Computed values

| Crystal | Theory | Minimum bond length from adsorbed-species carbon to surface titanium [Å] | Minimum bond length from adsorbed-species nitrogen to surface titanium [Å] | Longest intra-adsorbate C-H bond length [Å] | Longest intra-adsorbate C-N bond length [Å] |
|---|---|---|---|---|---|
| CH$_{3}$NCH on the N/Ti-terminated (100) surface of TiN | rev-vdW-DF2 | 2.24 | 2.22 | 1.12 | 1.46 |